Calculated properties

DFT (PBE) predicts that trigonal AlInCO in P3m1, trigonal has a N(E) within ~0.4 eV of E_F of 0.164 states/eV per atom.

DFT (PBEsol) predicts that In incorporated on the Al sublattice (InAl) (next to 12 Al) in trigonal ZnAl2 in P-3m1, trigonal (1 of 16 replaced) has a N(E) within ~0.4 eV of E_F of 0.381 states/eV per atom.

DFT (r2SCAN) predicts that Al incorporated on the Sn sublattice (AlSn) in NaCl-type SnP (1 of 16 replaced) has a N(E) within ~0.4 eV of E_F of 0.300 states/eV per atom.

MS2 gives ZrTi2VSi4 in Pmmm a N(E) within ~0.4 eV of E_F of 0.542 states/eV per atom.

DFT (PBEsol) gives Ge substituting for Ga in In2GaTe2Se in P3m1 (1 in 4) a N(E) within ~0.4 eV of E_F of 0.416 states/eV per atom.

DFT-LDA predicts that a neutral Ni-on-S antisite (NiS) in pyrite-type NiS2 (supercell size: 24 atoms) has a N(E) within ~0.4 eV of E_F of 0.718 states/eV per atom.

DFT (PBEsol) predicts that a neutral B-on-Fe antisite (BFe) in tetragonal Fe2B in I4/mcm, tetragonal (supercell size: 24 atoms) has a N(E) within ~0.4 eV of E_F of 0.872 states/eV per atom, a spin polarisation of the electronic states near the Fermi level of -9.38 %, a total spin moment m_s of the cell of 22.73 μ_B and a largest local magnetic moment (spin contribution) of 1.672 μ_B.

AM05 predicts that O substituting for N (next to 3 Hf and 3 Zr) in HfZr2CN2 in P3m1 (1 in 8) has a N(E) within ~0.4 eV of E_F of 0.283 states/eV per atom.

optB86b-vdW predicts that Ge incorporated on the Si sublattice (GeSi) in pyrite-type SiP2 in Pa-3, cubic (1 of 8 replaced) has a N(E) within ~0.4 eV of E_F of 0.144 states/eV per atom.

DFT (r2SCAN) predicts that a neutral P vacancy (VP) in orthorhombic NbPS in Immm, orthorhombic (supercell size: 30 atoms) has a N(E) within ~0.4 eV of E_F of 0.476 states/eV per atom.

DFT (PBE) predicts that Ta3AlC2 in P63/mmc has a N(E) within ~0.4 eV of E_F of 0.204 states/eV per atom.

DFT (PBEsol) predicts that monoclinic Pd2NiIr5Si8 in Cm, monoclinic has a N(E) within ~0.4 eV of E_F of 0.174 states/eV per atom and an energy relative to the composition-weighted average of PdNi3Si4 and PdIr3Si4 in their Pm forms of -21.26 meV per atom.

DFT (PBEsol) gives a neutral Ru vacancy (VRu) in Heusler Ru2FeSn (supercell size: 32 atoms) a N(E) within ~0.4 eV of E_F of 0.751 states/eV per atom, a spin polarisation of the electronic states near the Fermi level of 20.22 %, a total spin moment m_s of the cell of 31.41 μ_B and a largest local magnetic moment (spin contribution) of 2.995 μ_B.

DFT (PBE) gives a neutral O vacancy (VO) in tetragonal RhO2 in P42/mnm, tetragonal (supercell size: 24 atoms) a N(E) within ~0.4 eV of E_F of 0.630 states/eV per atom.

LDA (VWN) gives trigonal TiTa2NbCo8 in P3m1, trigonal a N(E) within ~0.4 eV of E_F of 1.425 states/eV per atom, a spin polarisation of the electronic states near the Fermi level of -4.21 % and a largest local magnetic moment (spin contribution) of 0.328 μ_B.

DFT (r2SCAN) predicts that rhombohedral Ta2VB6 in R-3m, rhombohedral has a N(E) within ~0.4 eV of E_F of 0.382 states/eV per atom.